LDA run on Cr3Te in Fm-3m, (110) surface, 4.2 Å film finished: net spin moment = 0.0 μB/atom
PBE run on PtPdGe2 in Pmn21, #31, (010) slab, 11.4 Å thin film finished: E_surf = 1.3 J/m²
r2SCAN run on ordered PbZr0.5Ti0.5O3 in Pmm2, #25, antimony substituting for lead, 1/8 substitution finished: net spin magnetic moment per cell = 1 μ_B, maximum local spin moment = 0.162 μ_B
PBEsol run on TiO2-II in Pbcn, (001) surface, 7.3 Å film finished: E_surf = 1.3 J/m² [measured: TiO2 (rutile, P42/mnm): mean surface energy 2.2 J/m² (calorimetry)]
LDA run on A15 Nb3Ge, neutral vacant niobium site, Nb-rich case, periodic cell with 32 atoms finished: formation enthalpy = 2.0 eV
PBEsol run on CuAu2 in C2/c, #15, (001) slab, 4.6 Å thin film finished: E_surf = 1.1 J/m²
MACE-MPA-0 (machine-learned potential) run on YAlO3 in R32, #155 finished: E_f = -3.2 eV/atom [measured: YAlO3 (perovskite, Pnma): formation enthalpy -1813.4 kJ/mol (298 K)]
PET-OMat-S (machine-learned potential) run on CsC8 in P6/mmm, #191, (10-10) slab, 8.6 Å thin film finished: E_surf = 2.4 J/m²